zirconium molybdenum nitride Zr3MoN6 [No. 206], (110) facet by r2SCAN → surface energy 1.21 J/m2
orthorhombic potassium niobate by HSE06 → calculated band gap 3.42 eV
Cu3VSe2S2 [No. 35], (021) facet by r2SCAN (remark: may be polar) → surface energy 0.63 J/m2
tungsten molybdenum sulfide W2MoS6 [No. 63] by r²SCAN+D4 → formation energy -0.95 eV/atom
Pt2SbP7F24 [No. 160], (0001) facet by r²SCAN+rVV10 → surface energy 0.15 J/m2
Co-Ni-Pt compound Co2Ni8Pt5 [No. 12] by r2SCAN → largest atomic moment 2.09 μB, magnetisation 0.75 T, size of the spin polarisation at Fermi level 66 %, lead of parallel spins over the best other order 19 meV per magnetic atom
La3NTe3 [No. 62] by r²SCAN+rVV10 → formation energy -1.91 eV/atom
copper titanium sulfide Cu4TiS4 [No. 121], substitutional phosphorus on the sulfur site (PS) by the study of a defect in DD-RSH-CAM (with r²SCAN's lattice and size correction) → defect's donor level by DD-RSH-CAM, below the conduction-band bottom 2.43 eV, defect's acceptor level by DD-RSH-CAM, above the valence-band top 0.90 eV, defect's deepest level by DD-RSH-CAM, from the nearer band edge 0.90 eV
ZnSe2 [P42/m] by r²SCAN+rVV10 → volume 25.4 Å³/atom
NaLi2Mg6Ga3Te12 [No. 1] by r²SCAN+rVV10 → net magnetic moment 0.00 μB/atom
lithium zirconium oxide LiZr2O3 [No. 193] by r2SCAN → calculated least direct gap 0.64 eV
KSc29Zr6As28Te14 [No. 147] by r2SCAN → shear modulus 17 GPa, Young's modulus 41 GPa
Zr5Pt2In4 [Pbam], (100) surface by r2SCAN → work function 3.95 eV
SrTaN2 [R-3m] by r2SCAN → surface energy of the lowest termination of the easiest face 0.78 J/m², work function of the lowest termination of the easiest face 1.49 eV
ordered Hg0.2Zn0.8Se0.2S0.8 [No. 82] by r²SCAN+rVV10 → shear modulus 29 GPa, Young's modulus 77 GPa
Ba2InTaO6 (barium indium tantalate) [No. 225] by r2SCAN → volume 14.3 Å³/atom